Computed values

Task: estimate the HSE06 on r2SCAN geometries result for an O atom (bonded to 1 In, 2 Ga and 1 Zn; 3.48 Å from the defect) at interstitial H (charge -1; as a hydroxyl; nearest metals Ga at 2.5 Å, Zn at 2.7 Å, In at 2.7 Å, Ga at 3.0 Å and In at 3.0 Å) in amorphous In-Ga-Zn-O (In:Ga:Zn = 1:4:1) (remark: such values missed their lab check; a learned potential made the glass; it may ionize in a larger cell; metals trap two of the electrons, and in HSE06 such forms are almost never as stable as charge +1; includes a lasting rearrangement of the glass).
Answer: ¹⁷O quadrupolar coupling constant C_Q 3.38 MHz

Q: What does DFT (r2SCAN) give for an O atom (bonded to 1 Ga and 2 Zn at 1.88 to 2.05 Å) in amorphous Ga-Zn-O with Ga:Zn = 2:1 (defect-free quenched configuration #4) (remark: such values missed their lab check; a learned potential made the glass)?
A: The ¹⁷O quadrupolar coupling constant C_Q is -2.92 MHz and the EFG tensor asymmetry is 0.51.